DFT results

## Ru(0001) carrying one adatom, added Ru atom (originally bonded to 3 Ru) carrying 2 hfac, 1.57 nm² surface cell
r2SCAN+rVV10 results
atomic charge of Ru from Bader analysis: 1.03 e
combined Bader charge of the ligands: -3.19 e
outward relaxation of the Ru atom: 0.30 Å
bond length from the Ru atom to its nearest bonded surface atom: 2.53 Å
Nb(Ru–surface), remaining: 3

## ordered Sc0.125Al0.875N (Cm), substitutional Ru impurity at the Sc site (RuSc), ordered alloy
r2SCAN meta-GGA results
net atomic charge of Ru from Bader analysis, defect charge state +3: 1.63 e
net atomic charge of Ru from Bader analysis, defect charge state +2: 1.46 e
net atomic charge of Ru from Bader analysis, defect charge state +1: 1.25 e
net atomic charge of Ru from Bader analysis, defect charge state 0: 1.01 e
net atomic charge of Ru from Bader analysis, defect charge state -2: 0.31 e

## beta-SiC, substitutional Ru impurity at the C site (RuC)
r2SCAN meta-GGA results
net atomic charge of Ru from Bader analysis, defect charge state +2: -1.06 e
net atomic charge of Ru from Bader analysis, defect charge state 0: -2.25 e